Simulation summary

| Crystal | Case | Functional | Remark | Result |
|---|---|---|---|---|
| Si diffusion along the coincidence interface of Mo(001) with TiN(001) | matched at 8:9 surface cells, rotated by 45°, TiN strained by -0.7% and -0.7% | RPBE | the same calculation in r2SCAN missed its lab check; an idealized interface | energy of the substitutional Si above the most stable state of Si there 0.00 eV; energy of the pair of substitutional Si and a vacancy on Mo sites above the most stable state of Si there 0.66 eV; energy of the Si interstitial or interstitialcy above the most stable state of Si there 1.54 eV |
| Si diffusion along the Σ3 (111)[1-10] symmetric tilt grain boundary in bcc Mo | - | PBEsol | the same calculation in r2SCAN missed its lab check | energy of the substitutional Si above the most stable state of Si there 0.00 eV; energy of the Si interstitial or interstitialcy above the most stable state of Si there 0.17 eV |